Simulation summary

[PBE0-D3(BJ) on r2SCAN+rVV10 geometries] glassy Al2SiO5, one Ar atom, one amorphous cell, at its Al4Si2O6 ring bottleneck, nearest atom 1.96 Å from the center in the gas-free matrix, minimum penetrant–matrix distance Ar–O 2.55 Å (remark: not checked against measurements; a learned potential made the glass; bonds of the glass change): bottleneck energy of the easiest permeation path through the glass, relative to the permeant in vacuum = 2.69 eV, bottleneck energy of the easiest diffusion path through the glass, relative to the most stable site = 2.34 eV